DFT results

| crystal | space group | method | me* [mₑ] |
|---|---|---|---|
| Ba2YAsO6 | Fm-3m | GGA-PBEsol | 0.52 |